Task: estimate the r2SCAN meta-GGA result for the (101) surface of Ni₂B [#64] (ISPIN = 1).
Answer: electron work function 4.71 eV